Calculated properties

crystal, symmetry, system, functional, result
β-Ga2O3, C2/m, "hafnium–carbon complex (Hf_Ga–C_O), charge -1, at a 6-fold site of Ga and a 4-fold site of O, C1 symmetry", RPBE at r2SCAN's lattice, "interatomic distance d_C–Ga from the defect C, averaged over 2 adjacent Ga atoms 1.888 Å"
CuAu-I ordered In0.5Ga0.5As, P-4m2, "carbon on the arsenic site, In and Ga in alternate (001) planes (the real alloy is mostly random), charge -1, C2v symmetry", HSE06 at r2SCAN's lattice, average distance between the defect C and its 2 neighbouring Ga atoms in a supercell of 64 lattice sites sampled at a single k-point 2.045 Å